Calculated properties

| Compound | Symmetry | Theory | Computed band gap Eg [eV] |
|---|---|---|---|
| NiC₂N₂SeS | Cm, monoclinic | HSE06 hybrid DFT | 2.30 |